Calculated properties

We ran DD-PBE0 on HSE06 geometries on a Nb_Zr-Sc_Zr pair in baddeleyite (ZrO2) (charge +1, spin 1/2, about C1 symmetry, nucleus: Zr with 7 O at 2.04 to 2.27 Å, 2.18 Å from the atom with the most spin) (remark: a lower, rearranged state exists; the isotropic part is numerically unsure by about 3 MHz; the isotropic part lacks core polarization) and found that its isotropic component of the ⁹¹Zr hyperfine tensor is 9.73 MHz.

We ran r2SCAN on a Zn atom (bonded to 3 O and 1 H; to 4 O without the defect; 1.90 Å from the defect) at an O vacancy with one H 4.1 Å away (charge -1; as H on metal; the missing O was bonded to 2 Ga and 1 Zn; the metals nearest to the vacant site are Zn at 1.3 Å, Ga at 1.4 Å, Ga at 2.5 Å, Ga at 3.3 Å and Ga at 3.7 Å) in gallium zinc oxide (amorphous, 2 Ga per 1 Zn) (remark: such values missed their lab check; a learned potential made the glass; metals trap two of the electrons; includes a lasting rearrangement of the glass) and found that its electric quadrupole interaction constant C_Q(⁶⁷Zn) is 37.4 MHz and its electric-field-gradient (EFG) asymmetry η is 0.20.

We ran RPBE//r2SCAN+rVV10 on the etch step HBr(g) → Br (on 2 Zn) + H (on 1 O), with the surface's O-Zn formed, and F-Zn and O-Zn parted (HBr splitting its H-Br bond, starting over Zn and O) on fluorinated wurtzite ZnO(10-10) at an F density of 11.9 per square nanometre (1.34 nm² supercell) (remark: not checked against measurements; the surface is metastable, as it has a lower form) and found that its adsorption energy E_ads before reaction (negative = exothermic) is 0.23 eV and its ΔE (separated reactants → product) is -0.59 eV.

When splitting of chemisorbed SiFI3 into adsorbed SiFI2 and an iodine adatom on Si-terminated Mo5Si3(110) is calculated with harmonic transition-state theory on RPBE//rev-vdW-DF2, the log10(k_rev/s⁻¹) at 300 °C, per site at unit coverages is -0.1 and the log10 of the reaction probability per incident gas molecule at 300 °C is -9.6.

When an O atom (bonded to 1 Ga and 3 Zn; 2.91 Å from the defect) (the lower in coupling of 2 such) at interstitial H (charge -1; as a hydroxyl; nearest metals Ga at 2.2 Å, Ga at 2.5 Å, Zn at 2.6 Å, Zn at 2.6 Å and Zn at 2.9 Å) in gallium zinc oxide (amorphous, 1 Ga per 5 Zn) is calculated with LAK on r2SCAN geometries (remark: such values missed their lab check; a learned potential made the glass; it may ionize in a larger cell; metals trap two of the electrons, and in HSE06 such forms are almost never as stable as charge +1), the ¹⁷O QCC (C_Q) is -3.55 MHz.

We ran HSE06 on r2SCAN+rVV10 geometries on polar orthorhombic (Pca21) ZrO2 with Ga on 6.25% of the cation sites and compensating vacancies on 1.56% of the O sites (epitaxial constraint: polar phase (111), biaxial strain +3%, orientation of lowest energy for this phase, 1 SQS, Zr30Ga2O63) (remark: not checked against measurements; the best-oriented polar phase is strongly distorted) and found that its calculated electronic band gap (counting any defect levels) is 5.12 eV.

We ran r2SCAN-D4//ωB97X-D3(BJ) on the reactant complex of the gas-phase protolysis MnCp2 + CH3CH2OH → Mn(CH3CH2O)Cp + CpH (sextet) (remark: not checked against measurements; a ground state's spin is unsure) and found that its H_rel (298 K, separated reactants as zero) is -36.1 kJ/mol.

When Tc_Sn in rutile SnO2 [P42/mnm, #136] (charge 0, spin 3/2, about D2h symmetry, nucleus: Sn with 6 O at 2.06 to 2.07 Å, 3.19 Å from the atom with the most spin, mean of 2 alike) is calculated with DD-PBE0 on HSE06 geometries, the local spin population from Voronoi analysis is 0.011 electrons.

When Tc_Ti in tetragonal SrTiO3 [I4/mcm, #140] (charge +2, spin 1/2, about C1 symmetry, nucleus: O with 1 Tc at 1.87 Å, 1 Ti at 2.13 Å and 2 Sr at 2.73 to 2.75 Å, 1.87 Å from the atom with the most spin) is calculated with r2SCAN on HSE06 geometries (remark: some of the distortion may be the host's own; the sign means little, as η is near 1), the ¹⁷O quadrupole coupling constant is 2.74 MHz.

When a Zn atom (bonded to 5 O; to 4 O without the defect; 2.50 Å from the defect) at interstitial H (charge -1; as a hydroxyl; nearest metals Zn at 2.5 Å, Ga at 2.5 Å, Ga at 2.6 Å, Ga at 2.6 Å and Ga at 2.8 Å) in gallium zinc oxide (amorphous, 5 Ga per 1 Zn) is calculated with r2SCAN (remark: not checked against measurements; a learned potential made the glass; metals trap two of the electrons; without the cell's charged background, about 0.2 eV higher per unit of positive charge; with the core hole its sign may differ), the ΔEB(Zn 1s, initial state) with respect to the pristine-film Zn average is -0.15 eV and the ΔEB(Zn 1s, initial state) with respect to the same site in the defect-free cell is -0.56 eV.

When the band of the Hf-O stretch of OH bonded to Hf (one mode per cell) at the reacting site before the step O-H* + O-Hf(OH)3* → (O)2Hf(OH)2* + H2O (earlier: HfCl4 binds at O-H and loses Cl as HCl, then H2O replaces the grafted group's Cl with OH, releasing HCl (three times)) on hydroxylated m-HfO2(-111) with 2.3 terminal and 2.3 bridging OH groups per nm² (1.3 nm² supercell) is calculated with PBEsol (remark: not checked against measurements), the IR intensity per cell with the field normal to the surface is 0.5 km/mol.

When a Ca_Ga-V_N pair in α-GaN (global-minimum configuration found for each charge state) is calculated with HSE06 (remark: not checked against measurements), the Fermi level above EV at which the stable charge state changes between +1 and 0, for a hydrostatic volume change of -1.5% is 0.797 eV, the Fermi level above EV at which the stable charge state changes between +1 and 0, for a hydrostatic volume change of +1.5% is 0.958 eV, the (+1/0) charge transition level above the VBM at -2% biaxial strain in the (001) plane is 0.671 eV, the (+1/0) charge transition level above the VBM at +2% biaxial strain in the (001) plane is 0.944 eV, the CTL (+1/0) from the valence band edge at -1% strain, [100] uniaxial loading, most favourable orientation is 0.787 eV and the CTL (+1/0) from the valence band edge at +1% strain, [100] uniaxial loading, most favourable orientation is 0.868 eV.

When the band of the rock of NH2 bonded to Si (mixed with the motion of the slab's own bonds; 7 modes per cell) at the reacting site before the step N-H* + HfI4 → N-HfI3* + HI on β-Si3N4(0001) with 6.0 NH2 and 6.0 NH per nm² (1.5 nm² cell) is calculated with r2SCAN+rVV10 (remark: not checked against measurements), the IR intensity per cell with the field normal to the surface is 9.3 km/mol.

When CHCCCHCHC adsorbed on Rh(211) precovered with 5.6 O per nm² (1.07 nm² cell) is calculated with rev-vdW-DF2 (remark: the layer rearranges into a higher form than its reference, and a lower one may exist; the search may have missed a lower arrangement of the layer), the smallest bond length between C of the adsorbate and Rh of the surface is 1.93 angstrom, the longest carbon-carbon bond length in the adsorbate is 1.47 angstrom and the largest C-H bond length inside the adsorbate is 1.10 angstrom.

We ran r2SCAN with semicore states on an O atom (bonded to 2 In and 2 Zn at 2.05 to 2.20 Å) in amorphous In-Zn oxide (In:Zn = 1:2) (defect-free, quenched sample 3) (remark: such values missed their lab check; a learned potential made the glass) and found that its ¹⁷O QCC (C_Q) is 2.34 MHz.

We ran r2SCAN on cleavage fracture on (100) planes in cubic PbSe [Fm-3m, #225] (cleavage across an interplanar gap of 3.09 Å, exposing Pb and Se atoms on each side) and found that its cleavage stress σ at an opening of 0.15 Å (unrelaxed) is 2.87 GPa, its cleavage stress σ at an opening of 0.3 Å (unrelaxed) is 4.09 GPa, its cleavage stress σ at an opening of 0.45 Å (unrelaxed) is 4.43 GPa, its cleavage stress σ at an opening of 0.6 Å (unrelaxed) is 4.29 GPa, its cleavage stress σ at an opening of 0.8 Å (unrelaxed) is 3.78 GPa and its cleavage stress σ at an opening of 1.05 Å (unrelaxed) is 2.99 GPa.